DFT results

Crystal	Symmetry	Theory	Result	experimental value
ordered RaTe0.8Se0.2	I4/m, #87	r²SCAN	ρ 6.16 g/cm^3; signed distance to the hull of all other phases (positive above) 11 meV per atom; E_coh 3.94 eV per atom	-
Cs4Ag2F13	P4/mmm	r2SCAN+rVV10	ρ 4.67 g/cm^3; signed distance to the hull of all other phases (positive above) 22 meV per atom; E_coh 3.05 eV per atom	-
Au15Mn2Cs2	R-3m, #166	r²SCAN	ρ 13.78 g/cm^3; signed distance to the hull of all other phases (positive above) 128 meV per atom; E_coh 3.20 eV per atom; electronic DOS g(E_F) 0.27 per eV per atom	-
rocksalt potassium fluoride	-	r²SCAN	ρ 2.55 g/cm^3; signed distance to the hull of all other phases (positive above) -548 meV per atom	density 2.48 g/cm³ (cubic, 298 K)
LiRbSe	P4/nmm, #129	GGA-PBE	ρ 3.49 g/cm^3; signed distance to the hull of all other phases (positive above) -24 meV per atom; E_coh 2.86 eV per atom	-
VLuBa2O6	Fm-3m, #225	r2SCAN+rVV10	ρ 7.30 g/cm^3; signed distance to the hull of all other phases (positive above) 63 meV per atom; E_coh 6.40 eV per atom	-
chalcopyrite ZnGeAs2	I-42d	r2SCAN+rVV10	ρ 5.37 g/cm^3; signed distance to the hull of all other phases (positive above) -65 meV per atom; E_coh 3.18 eV per atom	density 5.32 g/cm³ (chalcopyrite)
MnSmSi	P4/nmm, #129	r²SCAN	ρ 6.38 g/cm^3; signed distance to the hull of all other phases (positive above) -56 meV per atom; electronic DOS g(E_F) 0.27 per eV per atom	-
Pd4Co	I4/m, #87	r²SCAN	ρ 11.15 g/cm^3; E_coh 4.22 eV per atom; electronic DOS g(E_F) 1.009 per eV per atom	-
CrNaKO4	P-3, #147	r²SCAN	ρ 2.54 g/cm^3; signed distance to the hull of all other phases (positive above) 39 meV per atom; E_coh 4.47 eV per atom	-
Zr5Sn3	P63/mcm	r²SCAN	ρ 7.40 g/cm^3; E_coh 5.39 eV per atom; electronic DOS g(E_F) 0.49 per eV per atom	-
WMoB	Cmcm	r²SCAN	ρ 13.17 g/cm^3; signed distance to the hull of all other phases (positive above) 41 meV per atom; E_coh 6.91 eV per atom; electronic DOS g(E_F) 0.38 per eV per atom	-
MnTiI2Cl2	P-3m1	r2SCAN+U+rVV10	ρ 4.15 g/cm^3; signed distance to the hull of all other phases (positive above) 36 meV per atom	-
terbium niobate	P2/c, #13	r²SCAN	ρ 5.87 g/cm^3; signed distance to the hull of all other phases (positive above) 127 meV per atom	-
InLuCs2Cl6	Fm-3m, #225	r²SCAN	ρ 3.63 g/cm^3; signed distance to the hull of all other phases (positive above) 26 meV per atom; E_coh 3.77 eV per atom	-
Co3GeSi2	P21, #4	r²SCAN	ρ 7.68 g/cm^3; signed distance to the hull of all other phases (positive above) 43 meV per atom; E_coh 4.88 eV per atom; electronic DOS g(E_F) 0.18 per eV per atom	-
Ba3AsI3	Pmmm	r²SCAN	ρ 4.40 g/cm^3; signed distance to the hull of all other phases (positive above) 23 meV per atom; E_coh 3.70 eV per atom	-
zinc cyanamide	Fdd2, #43	r2SCAN+rVV10	ρ 3.42 g/cm^3; E_coh 4.88 eV per atom	-
RhBaB	P4/nmm, #129	r2SCAN+rVV10	ρ 5.63 g/cm^3; E_coh 5.24 eV per atom; electronic DOS g(E_F) 0.462 per eV per atom	-
CuLaCa3	Cmcm, #63	r²SCAN	ρ 3.07 g/cm^3; E_coh 2.82 eV per atom	-
RhYSi3	I4mm, #107	r²SCAN	ρ 5.44 g/cm^3; signed distance to the hull of all other phases (positive above) 11 meV per atom; E_coh 5.52 eV per atom; electronic DOS g(E_F) 0.29 per eV per atom	-
manganese chloride	Pbcn, #60	r2SCAN+U+rVV10	ρ 3.19 g/cm^3; signed distance to the hull of all other phases (positive above) 9 meV per atom	MnCl2 (scacchite, R-3m): density 2.988 g/cm³ (X-ray)
NiSc	Pnma, #62	GGA-PBE	ρ 5.18 g/cm^3; signed distance to the hull of all other phases (positive above) 11 meV per atom; E_coh 4.94 eV per atom; electronic DOS g(E_F) 0.76 per eV per atom	-
ScTl3F6	Fm-3m, #225	r²SCAN	ρ 6.57 g/cm^3; signed distance to the hull of all other phases (positive above) 45 meV per atom; E_coh 4.38 eV per atom	-